Formula, Case, Theory, Remark, "Reaction energy per molecule (from the uncoated surface and the gas, negative if favourable) [eV]"
(100) face of bare copper, "ordered monolayer of the sulfonic acid C18H38O3S (R-SO3H → RSO3* + ½ H2, R = octadecyl), 4.51 × 10¹⁴ molecules/cm², 2 per cell", optB88-vdW on rev-vdW-DF2 geometries, not checked against measurements, -3.60